DFT results

CrTe3Se8 [P-3m1] by rev-vdW-DF2 → DOS near EF (about ±0.4 eV) 0.372 states/eV per atom, spin polarisation near the Fermi level 49.16 %, largest local magnetic moment (spin contribution) 2.511 Bohr magnetons